Compound  System  Theory  Remark  Result
dissociation of adsorbed CH₃CH(CH₃)OH into adsorbed CH₃CH(CH₃)O and H on O-precovered Ru(0001) (9.8 O atoms per nm²)  slab area 1.02 × 10⁻¹⁴ cm² per cell  RPBE//rev-vdW-DF2  -  transition-state energy relative to the adsorbed reactant 1.36 eV; difference in gas-referenced transition-state energy between the covered and clean surfaces (covered − clean) 0.27 eV
reaction Rh(acac)(cod)* → Rh(cod)* + acac* on Rh(111) precovered with 5.1 O per nm²  1.57 nm² cell, acac: acetylacetonate, cod: 1,5-cyclooctadiene  r2SCAN+rVV10//rev-vdW-DF2  the same calculation in rev-vdW-DF2 missed its lab check on clean surfaces' barriers; DFT didn't follow the whole path; the slab's lower magnetic state isn't used  transition-state energy relative to the adsorbed reactant 0.38 eV; E_TS − E(gas-phase reactant) -2.30 eV